Simulation summary

Within r2SCAN+rVV10, KBi(IO3)4 in Cc, monoclinic is found to have a volumetric mass density of 5.52 g cm⁻³, a decomposition energy (negative if stable) of 1 meV atom⁻¹ and an E_coh per atom of 3.13 eV per atom. SrMgCd2 intermetallic in Cmcm, orthorhombic was studied in GGA-PBE, where its volumetric mass density equals 4.96 g cm⁻³, its decomposition energy (negative if stable) equals 41 meV atom⁻¹, its E_coh per atom equals 1.37 eV per atom and its DOS(EF) equals 0.57 per eV per atom.